{"formula": "AlHF₂ adsorbed on the Al-terminated Ni₂Al₃(101̄1) surface", "xc": "detailed balance with unit sticking on r2SCAN+rVV10//rev-vdW-DF2", "remark": "the same calculation in rev-vdW-DF2 missed its lab check on binding energies", "log10(kd/s⁻¹) for desorption at 200 °C": -9.7, "log10(kd/s⁻¹) for desorption at 300 °C": -5.0, "log10(kd/s⁻¹) for desorption at 400 °C": -1.8}
{"formula": "CO* on Al/Cu-terminated η2-CuAl(001), Miller indices in the b < c < a setting", "xc": "detailed balance with unit sticking on rev-vdW-DF2", "remark": "this method missed its lab check on binding energies", "log10(kd/s⁻¹) for desorption at 200 °C": 7.7, "log10(kd/s⁻¹) for desorption at 300 °C": 8.9, "log10(kd/s⁻¹) for desorption at 400 °C": 9.8}
{"formula": "AlH₂Cl adsorbed on RuAl(110) exposing both Al and Ru atoms", "xc": "detailed balance with unit sticking on rev-vdW-DF2", "remark": "this method missed its lab check on binding energies", "log10(kd/s⁻¹) for desorption at 200 °C": -23.9, "log10(kd/s⁻¹) for desorption at 300 °C": -16.9, "log10(kd/s⁻¹) for desorption at 400 °C": -12.1}